DFT results

| Compound | Symmetry | System | Functional | Remark | Equilibrium activation energy for diffusion by the interstitial mechanism, relative to its most stable site [eV] |
|---|---|---|---|---|---|
| Ti | P63/mmc | dissolved Cr | PBEsol on r2SCAN geometries | the same calculation in r2SCAN missed its lab check; this route is in doubt | 1.12 |